Calculated properties

Task: estimate the r2SCAN meta-GGA result for Be diffusion by exchange with a vacancy in Mo in No. 229 (on the Mo sublattice, in a pair with one Mo vacancy).
Answer: Bader charge of Be in the lowest-energy configuration 0.66 e, magnetic moment of Be in the lowest-energy state 0 Bohr magnetons, defect relaxation volume in the ground state -10.5 Å^3 and nearest beryllium-molybdenum separation in the lowest-energy state 2.70 Å

Q: What does r2SCAN meta-GGA give for the Be_B–C_B center in h-BN (at the measured lattice, charge 0, atom: Be with 3 N at 1.53 to 1.59 Å, part of the defect)?
A: The Be Bader charge q (ground state) is 1.66 e.